{"formula": "β-Ga₂O₃", "case": "migration of the Ag interstitial, q=+1", "xc": "RPA+ on HSE06's orbitals", "remark": "this method missed its lab check", "migration energy barrier in the [0 1 0] direction [eV]": 0.06}
{"formula": "hexagonal BN", "case": "migration of the Zn interstitial, q=+2", "xc": "RPA+ on r2SCAN's orbitals", "remark": "this method missed its lab check", "ΔEm for migration in the (0 0 1) plane [eV]": 0.32}
{"formula": "Si", "case": "migration of the Ag interstitial, q=+1", "xc": "CCSD(T) embedded in RPA+", "E_mig for diffusion in three dimensions [eV]": 0.43}
{"formula": "monoclinic HfO₂", "case": "migration of the Ru interstitial, q=+1, unpaired electrons: 1", "xc": "r²SCAN", "remark": "this method missed its lab check", "ΔEm for migration in the (1 0 0) plane [eV]": 3.21}
{"formula": "GaN", "sg": "P63mc", "case": "P migration by the interstitial mechanism, wurtzite, charge -1", "xc": "r²SCAN", "remark": "In r2SCAN a form with the displaced host atom further from the guest, or the host further rearranged, lies up to 0.5 eV below the lowest compact form", "ΔEm for migration in the (0 0 1) plane [eV]": 1.40, "Em (3D, upper bound) [eV]": 1.64}
{"formula": "rutile TiO₂", "case": "migration of the Cu interstitial, q=+2, unpaired electrons: 1", "xc": "r²SCAN", "energy barrier for migration along [0 0 1] [eV]": 0.30, "Em (3D, upper bound) [eV]": 1.34}
{"formula": "zircon-type ZrSiO₄", "case": "migration of the Ga interstitial, q=+3", "xc": "r²SCAN", "energy barrier for migration along [0 0 1] [eV]": 0.30, "Em (3D, upper bound) [eV]": 1.78}
{"formula": "GeO2", "case": "O migration by the vacancy mechanism, rutile, charge +2", "xc": "RPA+ on r2SCAN's orbitals", "remark": "not checked against measurements", "1NN hop barrier (d = 2.42 Å) [eV]": 0.65}
{"formula": "wurtzite BeO", "case": "migration of the Si interstitial, q=0", "xc": "HSE06", "remark": "The test that the top is a first-order saddle didn't settle", "ΔEm for migration in the (0 0 1) plane [eV]": 0.55}
{"formula": "bulk 2H-WSe₂", "case": "migration of the vanadium interstitial, q=+2, unpaired electrons: 3", "xc": "r²SCAN", "remark": "r2SCAN's barrier changed by -0.15 eV from the smaller supercell to the larger, so it may not be converged in the cell's size; In r2SCAN, at the lowest form or the saddle, the supercell's whole layers have slid past each other by 0.3 Å, which one atom in a real crystal can't cause, so the real barrier may differ", "ΔEm for migration in the (0 0 1) plane [eV]": 1.30}
{"formula": "rutile SnO₂", "case": "vacancy-mediated Sn self-diffusion, q=-4", "xc": "CCSD(T) embedded in RPA+", "remark": "In 72 sites r2SCAN's value is 2.70 eV, so it may not be converged with the cell's size; r2SCAN's value in the smaller cell, where this and the later corrections are taken, differs from the larger cell's by 0.26 eV; not checked against measurements", "1NN hop barrier (d = 3.20 Å) [eV]": 2.48}
{"formula": "MoS2", "sg": "P63/mmc", "case": "Cl migration by the interstitial mechanism, bulk 2H, charge -1", "xc": "r²SCAN", "remark": "r2SCAN's barrier changed by -0.26 eV from the smaller supercell to the larger, so it may not be converged in the cell's size", "ΔEm for migration in the (0 0 1) plane [eV]": 1.15}
{"formula": "Ge", "case": "migration of the Ga interstitial, q=+1", "xc": "RPA+ on HSE06's orbitals", "remark": "The program warned of gap_may_close", "E_mig for diffusion in three dimensions [eV]": 1.15}
{"formula": "4H-SiC", "case": "migration of the As interstitial, q=+3", "xc": "HSE06", "remark": "this method missed its lab check", "ΔEm for migration in the (0 0 1) plane [eV]": 2.11}
{"formula": "tetragonal SrTiO₃", "case": "migration of the Co interstitial, q=+3, unpaired electrons: 2", "xc": "RPA+ on r2SCAN's orbitals", "remark": "If the spin changes on the way, to 4 unpaired electrons, the barrier in HSE06 could be as low as 1.76 eV; this method missed its lab check", "E_mig for diffusion in three dimensions [eV]": 1.90}
{"formula": "InP", "case": "migration of the Al interstitial, q=+3", "xc": "CCSD(T) embedded in RPA+", "E_mig for diffusion in three dimensions [eV]": 1.57}
{"formula": "AlAs", "case": "migration of the Br interstitial, q=-1", "xc": "r²SCAN", "remark": "not checked against measurements", "E_mig for diffusion in three dimensions [eV]": 0.73}
{"formula": "ZnO", "case": "migration of the Pt interstitial, q=+1, unpaired electrons: 1", "xc": "r²SCAN", "remark": "this method missed its lab check", "ΔEm for migration in the (0 0 1) plane [eV]": 0.67}
{"formula": "bixbyite Y₂O₃", "case": "migration of the Si interstitial, q=+4", "xc": "RPA+ on HSE06's orbitals", "remark": "this method missed its lab check", "E_mig for diffusion in three dimensions [eV]": 3.01}
{"formula": "zinc-blende BAs", "case": "V_B-mediated La_B diffusion, q=-3", "xc": "HSE06", "barrier to long-range migration in three dimensions [eV]": 3.37}
{"formula": "GaP", "case": "V_P-mediated S_P diffusion, q=-2", "xc": "r²SCAN", "remark": "this method missed its lab check", "E_mig for diffusion in three dimensions [eV]": 3.03}
{"formula": "GaAs", "case": "migration of the Ag interstitial, q=+1", "xc": "RPA+ on r2SCAN's orbitals", "E_mig for diffusion in three dimensions [eV]": 0.31}
{"formula": "Mo", "case": "migration of the H interstitial", "xc": "r²SCAN", "barrier to long-range migration in three dimensions [eV]": 0.18}
{"formula": "zinc-blende ZnS", "case": "migration of the Na interstitial, q=+1", "xc": "r²SCAN", "remark": "this method missed its lab check", "E_mig for diffusion in three dimensions [eV]": 0.98}